Computed values

| Formula | Symmetry | Functional | Volume [Å³/atom] |
|---|---|---|---|
| LiVF₃ | P6₃22 | r2SCAN | 11.0 |
| Cs₄NaPb(N₃)S₃ | P1 | r2SCAN | 31.6 |
| NaFe₂Cl₈ | C2/m | r²SCAN+U+rVV10 | 28.4 |
| CuMgCrTe3 | C2/m | r²SCAN+rVV10 | 24.3 |
| CuIn₃O₆ | Ia3̄ | r2SCAN | 12.3 |
| La₂NbAg | Fm3̄m | r2SCAN | 27.6 |
| BAsO₃Se | C2/m | r²SCAN+rVV10 | 15.9 |
| HfCO₄ | P1̄ | r²SCAN+rVV10 | 12.4 |
| Co₂RhZn₂ | I4/mmm | optB86b-vdW | 12.3 |
| Mo₁₉O₄₉ | P1 | r²SCAN+U | 17.7 |
| Li₇O₂ | P2₁/m | r2SCAN | 12.8 |
| WAl₂As₄ | P1 | r²SCAN+rVV10 | 20.5 |